compound; symmetry; case; theory; remark; result
tetragonal Cs2CaAuBi; P4/nmm; -; PBE; -; magnetic moment 0.00 μB per atom
tetragonal Tl2GeTe5; P4/mbm; -; r²SCAN+rVV10; -; bulk modulus 26 GPa
Ge3VO7(OH); Pm; -; HSE06; -; calculated least direct gap 2.85 eV
trigonal chromium sulfide chloride; P3m1; -; r²SCAN+rVV10; the magnetic order is undecided; magnetic moment 1.00 μB per atom
TmMg5Tl3; Amm2; -; r2SCAN; -; energy above competing phases 22 meV/atom
Ta2TcRh; Fm-3m; -; r2SCAN; -; "density 14.64 g/cm³; cohesive energy 7.30 eV/atom; states at Fermi level 0.65 per eV per atom"
hexagonal Ta3Fe3BP2; P-62m; -; r2SCAN; -; volume 12.4 Å³ per atom
hexagonal TiNbSi; P-62m; -; PBE; -; volume 16.4 Å³ per atom
CsRaBiThO6; F-43m; -; HSE06; -; calculated band gap 3.06 eV
tetragonal Li2BaCl4; I-42m; compare: mixture; RPBE; -; band gap in RPBE 4.97 eV
Mg3CdS4; Pmn21; -; HSEsol; -; formation energy -1.37 eV per atom
LaPtIn2; Cmcm; -; PBE; -; volume 24.2 Å³ per atom
orthorhombic phosphorus trichloride; Pnma; -; r²SCAN+D4; -; "density 2.00 g/cm³; energy above competing phases -97 meV/atom"
tetragonal KBa2FeO3; P4mm; -; r2SCAN; the magnetic order is undecided; magnetic moment 0.43 μB per atom
monoclinic SbS2ClF6; Cm; -; rev-vdW-DF2; -; magnetic moment 0.00 μB per atom
perovskite yttrium scandate; -; -; r2SCAN; -; volume 12.2 Å³ per atom